First-principles data

Experiment gives unstrained VNi2Al (Heusler, Fm-3m) a band gap of 0 eV (a metal, no gap). HISS gives VNi2Al (P4/mmm) (-2% biaxial strain in the (001) plane) a calculated E$_{gap}$ of 0.00 eV.

HSE06 gives Sb$_{2}$AlNAs$_{2}$ (P-3m1) a calculated E$_{gap}$ of 0.00 eV.